First-principles data

AlRu (Pm3̄m, cubic), under (112)[1̄1̄1] shear, all other stress components relaxed by DFT-r2SCAN (remark: past the first instability in r2SCAN) → distance between the Ru-Ru neighbours that the load stretches most (at 24.5% shear strain) 3.417 Å, distance between the Ru-Ru neighbours that the load stretches most (at 25.4% shear strain) 3.435 Å, distance between the Ru-Ru neighbours that the load stretches most (at 26.2% shear strain) 3.454 Å, distance between the Ru-Ru neighbours that the load stretches most (at 28% shear strain) 3.493 Å